1. orthorhombic PdAuSn8 (C222), uniaxially strained by -1.5% along [010]: MACE-MPA-0 (machine-learned potential) strain energy 0.761 meV/atom, uniaxial stress σ (positive in tension) -0.639 GPa
2. LuScTaNbO8 (P2), +4.5% biaxial strain in the (010) plane: SevenNet-l3i5+D3(BJ) (machine-learned potential) strain energy 44.22 meV/atom, average in-plane normal stress (+ tensile, − compressive) 12.61 GPa
3. orthorhombic silicon diselenide (Ibam), biaxial ε∥ = +3%, (100) plane: PET-OMat-S+D3(BJ) (machine-learned potential) strain energy 7.995 meV/atom, average in-plane normal stress (+ tensile, − compressive) 1.474 GPa
4. Ru2Co2NiSi10 (R3m), +1.5% uniaxial strain along [0001], other dimensions held: SevenNet-0 (machine-learned potential) strain energy 2.098 meV/atom, uniaxial stress σ (positive in tension) 3.215 GPa
5. orthorhombic ordered ZrNCl0.5Br0.5 (Pmm2), (001) plane strained biaxially by +1.6%, remaining dimensions unchanged: MACE-MPA-0+D3(BJ) (machine-learned potential) strain energy 6.466 meV/atom, average in-plane normal stress (+ tensile, − compressive) 3.029 GPa
6. rhombohedral ordered Cd0.5Hg0.5S0.5Se0.5 (R3m), uniaxially strained by +0.8% along [0001]: Stillinger-Weber (force field) strain energy 0.429 meV/atom, uniaxial stress σ (positive in tension) 0.654 GPa
7. tetragonal niobium phosphide (I41md), uniaxially strained by -1.6% along [110]: GGA-PBEsol strain energy 5.015 meV/atom, uniaxial stress σ (positive in tension) -6.386 GPa
8. monoclinic Na2ZnHfO4 (C2/m), shear strain of +3.6% between the [010] and [100] directions: GGA-PBEsol strain energy 2.090 meV/atom, shear stress 1.607 GPa
9. Au2CuSn3 (P63/mmc), -2.25% biaxial strain in the (0001) plane: PET-MAD-S 1.6 (machine-learned potential) strain energy 9.267 meV/atom, average in-plane normal stress (+ tensile, − compressive) -2.940 GPa
10. orthorhombic SnWO5 (Pmn21), uniaxially strained by +1.6% along [001]: PET-OMAD-S (machine-learned potential) strain energy 1.558 meV/atom, uniaxial stress σ (positive in tension) 2.203 GPa
11. rhombohedral Hf2Ti2C3N (R-3m), uniaxially strained by -3% along [0001]: PET-OMAD-S (machine-learned potential) strain energy 12.56 meV/atom, uniaxial stress σ (positive in tension) -12.20 GPa
12. SiGe7 (P-43m), -0.8% biaxial strain in the (111) plane: DFT-LDA strain energy 1.653 meV/atom, average in-plane normal stress (+ tensile, − compressive) -1.562 GPa
13. Na2TaBiO6 (P4/mmm), -2% uniaxial strain along [100]: MACE-MPA-0 (machine-learned potential) strain energy 5.486 meV/atom, uniaxial stress σ (positive in tension) -6.681 GPa
14. trigonal Na3AsP2H18 (P-3m1), biaxial ε∥ = +1.5%, (10-10) plane: revPBE+D3 strain energy 0.101 meV/atom, average in-plane normal stress (+ tensile, − compressive) 0.750 GPa
15. rhombohedral ordered Mg0.2Zn0.8S (R3m), biaxial ε∥ = +0.5%, (0001) plane: GGA-PBE strain energy 0.330 meV/atom, average in-plane normal stress (+ tensile, − compressive) 0.657 GPa
16. NiAs-type molybdenum mononitride, biaxial ε∥ = +1%, (0001) plane: PET-OMat-S (machine-learned potential) strain energy 3.613 meV/atom, average in-plane normal stress (+ tensile, − compressive) 5.675 GPa